| Compound | Method | Remark | Result | experimental value |
|---|---|---|---|---|
| Fm-3m Pt(111) deposited on Immm Sr2PdO3(001), coincidence cell 2 | r²SCAN+rVV10 | - | minimum atom–atom distance between film and substrate 2.25 Å; interface dipole Δ 2.88 eV | - |
| Im-3m Li(100) on I4/mcm Co2B(110) | r²SCAN+rVV10 | - | ideal work of separation (W_sep) 2.65 J/m2; minimum atom–atom distance between film and substrate 2.41 Å; work function of Li minus that of Co2B -1.79 eV | - |
| Sn(100) deposited on PbF2(110) | r²SCAN+rVV10 | - | interfacial spacing d 2.86 Å | - |
| F-43m AlAs(100) covered by Fm-3m Al(100), coincidence cell 2 | r²SCAN+rVV10 with HSE06 band edges | this method failed a lab check: a barrier's change between two metals on one substrate | electron Schottky barrier 0.938 eV; hole Schottky barrier 1.04 eV | Al on AlAs: Schottky barrier for electrons 0.85 eV (film, (100) face, n-type, MBE-grown (3x2) starting surface, I-V), Schottky barrier for holes 1.4 eV |
| CuZn(110) deposited on MoN(0001) | r²SCAN+rVV10 | - | separation work 2.37 J/m2; min(W_sep, 2γ_metal) 2.37 J/m2; wetting angle θ 62.2 °; interfacial spacing d 1.41 Å | - |
| P4/mmm MnPt(110) on C2/c LaNbO4(010) | r²SCAN+rVV10 with HSE06 band edges | this method failed a lab check: a barrier's change between two metals on one substrate | electron Schottky barrier 0.986 eV; hole Schottky barrier 4.28 eV | - |
| face-centered tetragonal In | DFT-r2SCAN | - | ρ 7.25 g/cm^3; ΔE vs. competing phases 1 meV atom⁻¹; crystal binding energy relative to isolated atoms 2.40 eV atom⁻¹; DOS at the Fermi level 0.41 per eV per atom | density 7.29 g/cm³ (face-centred tetragonal, 293 K, X-ray diffraction), cohesive energy 243.3 kJ/mol (standard enthalpy of atomisation) |
| Pm-3m SrTiO3(110) with a Pa-3 PtP2(110) overlayer, coincidence cell 2 | r²SCAN+rVV10 with HSE06 band edges | - | valence-band offset (PtP2 minus SrTiO3) 2.33 eV; conduction-band offset (PtP2 minus SrTiO3) 0.750 eV | - |